DFT results

According to r2SCAN+rVV10, free-standing 2H-phase WSe2 monolayer with one Se atom replaced by NH has a lowest-energy charge state for a mid-gap Fermi level of 0.00 e.